Computed values

We ran r2SCAN with semicore states on an In atom (bonded to 5 O at 2.12 to 2.28 Å) in a-InZnO (In:Zn = 5:1) (pristine, quenched model 1) (remark: such values missed their lab check, which had only other elements; a learned potential made the glass; the sign means little, as η is near 1) and found that its quadrupole coupling C_Q of ¹¹⁵In is -219 MHz.